Formula & System & Theory & Remark & Defect level (+1/0) above E_V of 4H-SiC [eV] \\
\hline
extra oxygen atom in an interstitial position near the SiO2/SiC(1-100) boundary (4H polytype) & depth 0.0 Å in 4H-SiC (interface 2), coordination 1C+1Si for q = +1, 2Si for q = -2 & HISS & one site in one model; one charge is only metastable; the same calculation in HSE06 missed its lab check & -0.04 \\